Calculated properties

## (100) Si2CN4 surface [Aea2], 13.8 Å slab
HSE06@PBE results
computed band gap: 5.14 eV